Simulation summary

Ge in place of Ga at the 180° domain wall on (21-30) in wurtzite GaN, an IDB* with a kink every 2½ cells, whose step moves those kinks, charge +1, one defect per 87 Å² of wall
functional: r²SCAN on r²SCAN+rVV10 geometries
remark: not checked against measurements; uncorrected for its images' field, which can attract the wall
binding energy to the wall (positive if they attract): 0.103 eV
size of its energy difference between the two domains: 0.000 eV

RuSi [Pm-3m], I trapped at a vacancy of Ru, I next to 8 Si and 6 Ru
functional: r2SCAN
remark: rough, from a coarse k-mesh
relaxation volume: 18.5 Å³